With DFT-HSE06, we obtain for PdC8O2N2H10I2 in P-1 a calculated minimum direct band gap of 3.68 eV, a calculated band gap including spin-orbit coupling of 3.32 eV and a calculated spin-orbit-corrected direct band-gap energy of 3.56 eV.
With DFT-HSE06, we obtain for CuTiVS4 in Pmma a calculated minimum direct band gap of 0.32 eV.
With DFT-HSE06, we obtain for BaSrBe2Cl8 in R-3 a calculated minimum direct band gap of 7.06 eV and a calculated band gap including spin-orbit coupling of 6.91 eV.
Calculations on chalcopyrite GaAlAs2 with GW (G0W0 from r2SCAN) yield a calculated minimum direct band gap of 2.35 eV, a quasiparticle weight at the valence band maximum of 0.78, a quasiparticle weight at the conduction band minimum of 0.80, a calculated band gap including spin-orbit coupling of 2.22 eV and a calculated spin-orbit-corrected direct band-gap energy of 2.25 eV.
Calculations on CuZrF6 in I4/mmm with DFT-HSE06 yield a calculated minimum direct band gap of 4.54 eV.
Calculations on BaCaBr4 in P2/c with DFT-HSE06 yield a calculated minimum direct band gap of 5.74 eV, a calculated band gap including spin-orbit coupling of 5.59 eV and a calculated spin-orbit-corrected direct band-gap energy of 5.59 eV.
Calculations on HgCdO2 in R-3m with GW (G0W0 from r2SCAN) yield a calculated minimum direct band gap of 2.03 eV, a quasiparticle weight at the valence band maximum of 0.74, a quasiparticle weight at the conduction band minimum of 0.81, a calculated band gap including spin-orbit coupling of 2.07 eV and a calculated spin-orbit-corrected direct band-gap energy of 2.07 eV.
Calculations on NH4CuPO4·H2O in Pmn21 with DFT-HSE06 yield a calculated minimum direct band gap of 3.13 eV.
With DFT-HSE06, we obtain for C12H11Cl2N3Zn in P-1 a calculated minimum direct band gap of 2.07 eV and a calculated band gap including spin-orbit coupling of 2.01 eV.
Calculations on CsLuP2Se7 in C2 with DFT-HSE06 yield a calculated minimum direct band gap of 2.20 eV and a calculated band gap including spin-orbit coupling of 2.19 eV.
With DFT-HSE06, we obtain for AgCuSnF6 in P-31c a calculated minimum direct band gap of 1.25 eV.
With DFT-HSE06, we obtain for K2PmSmSe4 in P2/m (remark: 4f levels left out) a calculated minimum direct band gap of 2.63 eV.
With DFT-HSE06, we obtain for K2CeS3 in C2/m a calculated minimum direct band gap of 2.43 eV and a calculated band gap including spin-orbit coupling of 2.35 eV.
With DFT-HSE06, we obtain for C12H36I4O6S6Zn in R-3 a calculated minimum direct band gap of 2.49 eV, a calculated band gap including spin-orbit coupling of 2.38 eV and a calculated spin-orbit-corrected direct band-gap energy of 2.38 eV.
Calculations on Al3BC3 in P63/mmc with DFT-HSE06 yield a calculated minimum direct band gap of 3.23 eV and a calculated band gap including spin-orbit coupling of 2.62 eV.
Calculations on AcTeCl in P4/nmm with DFT-HSE06 yield a calculated minimum direct band gap of 1.61 eV, a calculated band gap including spin-orbit coupling of 1.24 eV and a calculated spin-orbit-corrected direct band-gap energy of 1.24 eV.
With DFT-HSE06, we obtain for KNaMnO2 in Cccm a calculated minimum direct band gap of 2.68 eV.
Calculations on Na2ZnPd2O6 in C2/m with DFT-HSE06 yield a calculated minimum direct band gap of 3.11 eV and a calculated band gap including spin-orbit coupling of 3.04 eV.
With DFT-HSE06, we obtain for Ag2Cr3NbS8 in P2/m a calculated minimum direct band gap of 0.86 eV.
Calculations on RbSc(SeO4)2 in P-3 with DFT-HSE06 yield a calculated minimum direct band gap of 6.33 eV and a calculated band gap including spin-orbit coupling of 6.26 eV.
With DFT-HSE06, we obtain for PbGaBrCl4 in C2/m a calculated minimum direct band gap of 4.47 eV, a calculated band gap including spin-orbit coupling of 3.96 eV and a calculated spin-orbit-corrected direct band-gap energy of 4.00 eV.
With DFT-HSE06, we obtain for beta-Zn2V2O7 in C2/m a calculated minimum direct band gap of 3.81 eV and a calculated band gap including spin-orbit coupling of 3.58 eV.
Calculations on Ca2ZnAs2 in Cmc21 with DFT-HSE06 yield a calculated minimum direct band gap of 1.64 eV and a calculated band gap including spin-orbit coupling of 1.50 eV.
Calculations on Tm2Te5O13 in P-1 with r2SCAN+rVV10 (remark: 4f levels left out) yield a calculated minimum direct band gap of 3.51 eV, a calculated band gap including spin-orbit coupling of 3.31 eV and a calculated spin-orbit-corrected direct band-gap energy of 3.46 eV.